{"compound": "BaSrHfZrO6", "space_group": "Pmmm", "method": "optB88-vdW", "energy of formation [eV per atom]": -3.76}
{"compound": "W2Mo (110)", "space_group": "#67", "system": "6.4 Å thin film", "method": "DFT (r2SCAN)", "remark": "doubtful: it includes the strain energy of another functional's geometry", "surface energy [J/m²]": 3.69}
{"compound": "NaLi2Ag2F5", "space_group": "#44", "method": "DFT (PBE)", "remark": "doubtful", "hole mass (harmonic mean over directions) [m_e]": 2.529}
{"compound": "PdPtCl4", "system": "two-dimensional structure", "method": "DFT (LDA)", "theoretical band gap [eV]": 1.29}